| Crystal | Space group | Method | Remark | Mixing enthalpy with respect to P-3m1 PdSe2 and P-3m1 PdS2 [meV atom⁻¹] |
|---|---|---|---|---|
| Pd4Se3S5 | No. 156 | vdW-DF3-opt1 | doubtful: it includes the strain energy of another functional's geometry | 2.683 |